Al diffusion along the coincidence interface of Ru(0001) with Si-terminated 3C-SiC(111), 4:3 heterointerface supercell, azimuthal angle 30°, misfit strain of 1.4% and 1.4% accommodated in SiC; RPBE (remark: the same calculation in r2SCAN missed its lab check; an idealized interface); activation energy including any defect formation (along [2-1-10]) 3.54 eV; activation energy including any defect formation (along [01-10]) 3.54 eV
Si diffusion along the (112̄3)[11̄00] symmetric tilt grain boundary in hcp Ru; r²SCAN (remark: this method missed its lab check); activation energy including any defect formation (along [1-100]) 1.64 eV; activation energy including any defect formation (along [11-2-2]) 2.72 eV; activation energy in the easiest direction minus the bulk's -2.68 eV; activation energy in the easiest direction minus the bulk's, plus the segregation energy -3.70 eV
intergranular diffusion of W along the Σ5 (210)[001] symmetrical tilt boundary in fcc Rh; GGA-PBEsol (remark: the same calculation in r2SCAN missed its lab check); activation energy including any defect formation (along [001]) 2.43 eV; activation energy including any defect formation (along [1-20]) 2.77 eV; activation energy in the easiest direction minus the bulk's -2.01 eV; activation energy in the easiest direction minus the bulk's, plus the segregation energy -2.09 eV
F diffusion along the coincidence interface of W(001) with TiN(001), 8:9 heterointerface supercell, azimuthal angle 45°, misfit strain of -0.2% and -0.2% accommodated in TiN; RPBE (remark: the same calculation in r2SCAN missed its lab check; an idealized interface); activation energy including any defect formation (along [010]) 2.21 eV; activation energy including any defect formation (along [-100]) 2.21 eV; activation energy in the easiest direction minus the bulk's 1.07 eV; activation energy in the easiest direction minus the bulk's, plus the segregation energy -3.78 eV
intergranular diffusion of Co along the Σ5 (310)[001] symmetrical tilt boundary in fcc Cu; GGA-PBEsol (remark: the same calculation in r2SCAN missed its lab check); activation energy including any defect formation (along [001]) 0.83 eV; activation energy including any defect formation (along [1-30]) 1.31 eV; activation energy in the easiest direction minus the bulk's -1.53 eV; activation energy in the easiest direction minus the bulk's, plus the segregation energy -1.54 eV
F diffusion in the Σ9 symmetric tilt grain boundary of fcc Ir with (114) boundary plane and [11̄0] tilt axis; GGA-PBEsol (remark: the same calculation in r2SCAN missed its lab check); activation energy including any defect formation (along [1-10]) 0.84 eV; activation energy including any defect formation (along [22-1]) 3.53 eV; activation energy in the easiest direction minus the bulk's -2.43 eV; activation energy in the easiest direction minus the bulk's, plus the segregation energy -4.00 eV
H diffusion along the Σ5(210)[001] symmetric tilt GB in bcc W; GGA-PBEsol (remark: the same calculation in r2SCAN missed its lab check); activation energy including any defect formation (along [001]) 0.21 eV; activation energy including any defect formation (along [1-20]) 0.80 eV; activation energy in the easiest direction minus the bulk's 0.01 eV; activation energy in the easiest direction minus the bulk's, plus the segregation energy -1.04 eV
Sn diffusion along the coincidence interface between Cu (111) and the (0001) face of β-Si₃N₄, 9:1 heterointerface supercell, azimuthal angle 0°, misfit strain of -0.3% and -0.3% accommodated in Si₃N₄; RPBE (remark: the same calculation in r2SCAN missed its lab check; an idealized interface); activation energy including any defect formation (along [-101]) 1.50 eV; activation energy including any defect formation (along [1-21]) 1.50 eV
P diffusion along a Σ9 symmetric tilt grain boundary in bcc Mo with (114) boundary plane and [11̄0] tilt axis; GGA-PBEsol (remark: the same calculation in r2SCAN missed its lab check); activation energy including any defect formation (along [1-10]) 1.59 eV; activation energy including any defect formation (along [22-1]) 3.40 eV; activation energy in the easiest direction minus the bulk's -2.31 eV; activation energy in the easiest direction minus the bulk's, plus the segregation energy -4.28 eV
Bi atom migration along the coincidence-matched Rh(111)/TiN(111) heterointerface with Ti-terminated TiN, 16:13 heterointerface supercell, azimuthal angle 13.9°, misfit strain of -0.4% and -0.4% accommodated in TiN; GGA-PBEsol (remark: the same calculation in r2SCAN missed its lab check; an idealized interface); activation energy including any defect formation (along [-101]) 3.28 eV; activation energy including any defect formation (along [1-21]) 3.28 eV; activation energy in the easiest direction minus the bulk's -0.23 eV; activation energy in the easiest direction minus the bulk's, plus the segregation energy -0.66 eV
N diffusion along the coincidence interface of Cu(111) with Ta-terminated trigonal Ta2N(0001), 13:9 heterointerface supercell, azimuthal angle 13.9°, misfit strain of -1.2% and -1.2% accommodated in Ta₂N; RPBE (remark: the same calculation in r2SCAN missed its lab check; an idealized interface; some host atoms leave their sites in the lowest form; may depend on the cell's width); activation energy including any defect formation (along [-101]) 1.06 eV; activation energy including any defect formation (along [1-21]) 1.06 eV; activation energy in the easiest direction minus the bulk's 0.20 eV; activation energy in the easiest direction minus the bulk's, plus the segregation energy -2.32 eV